First-principles data

Compound & Space group & System & Functional & Remark & Result \\
\hline
gas-phase reaction IrBr4 → IrBr3 + Br & - & - & a collision-limit estimate on r2SCAN-D4//PBE0-D3(BJ) & not checked against measurements; a ground state's spin is unsure & log10 of an upper bound on the high-pressure rate constant in s⁻¹ (200 °C) -5.7; log10 of an upper bound on the high-pressure rate constant in s⁻¹ (300 °C) -1.8; log10 of an upper bound on the high-pressure rate constant in s⁻¹ (400 °C) 1.0 \\
cobalt disilicide (CoSi2) & Fm-3m & fluorite, under uniaxial compressive stress in the [110] direction & GGA-PBEsol & past the first instability in r2SCAN & true compressive stress (at 6% compressive strain) 7.87 GPa; true compressive stress (at 8% compressive strain) 9.35 GPa; true compressive stress (at 10% compressive strain) 10.3 GPa; true compressive stress (at 12% compressive strain) 11.4 GPa; true compressive stress (at 13% compressive strain) 11.8 GPa; true compressive stress (at 14% compressive strain) 13.0 GPa \\
reaction Ti(N(CH3)2)2(NH2)(Cp)* → Ti(N(CH3)2)2Cp(NH)* + H* on N/Ti-terminated TiN(100) & - & - & rev-vdW-DF2 & this method missed its lab check & activation barrier from the adsorbed reactant 1.13 eV \\
amorphous InGaZnO4 with a low mass density of 4.75 g cm⁻³ & - & In atom (bonded to 5 O; to 6 O without the defect; 2.46 Å from the defect) at interstitial H (charge +1; as a hydroxyl; nearest metals Zn at 2.4 Å, In at 2.5 Å, Zn at 2.8 Å, Zn at 2.9 Å and Ga at 3.2 Å) & r²SCAN & such values missed their lab check, which had only other elements; a learned potential made the glass; includes a lasting rearrangement of the glass & quadrupole coupling C_Q of ¹¹⁵In 157 MHz; field-gradient asymmetry η 0.26 \\